Simulation summary

When LiPSe2 (space group Cc) is calculated with LDA (remark: doubtful), the electron effective mass m* is 0.38 mₑ.
We ran r²SCAN on a 2D slab of V₂MoO₈ (uniaxial strain of +1% parallel to the shortest primitive vector) and found that its in-plane lateral strain is -0.700 %.
We ran PBEsol+D3(BJ) on CsCaBr₂I (space group Pmma) and found that its volume is 37.2 Å^3/atom.
We ran PBE on Ga₂Al₂SbAs₃ (space group Cm) (+0.75% biaxial strain parallel to (010)) and found that its ΔE vs. the undeformed cell is 1.061 meV/atom and its mean biaxial stress (tension positive) is 0.954 GPa.
When monoclinic sodium hydroxide is calculated with PBEsol, the calculated band gap Eg is 2.96 eV.
When BaSrZrTiO₆ (space group Pmmm) (uniaxially strained by -1.6% along [010]) is calculated with PBE, the electron effective mass m* is 0.62 mₑ.
When Se (space group P3121) is calculated with PBE, the electron effective mass m* is 0.09 mₑ.
We ran vdW-DF-cx on SnPbSi2O8 (space group Pm) and found that its electron effective mass m* is 0.28 mₑ.
We ran PBEsol on Ga₆Se₇ (space group P2₁/m) (under 8 GPa pressure) and found that its calculated band gap Eg is 0.00 eV.
We ran HSE06@PBE on BaAl₂ZrO₆ (space group R32) and found that its calculated band gap Eg is 4.95 eV.
When LaLiOS (space group P4/nmm) is calculated with LDA, the calculated min. direct gap is 2.998 eV.
When V₄ZnPbC₂ (space group P-6m2) is calculated with MACE-MPA-0 (machine-learned potential), the volume is 13.2 Å^3/atom.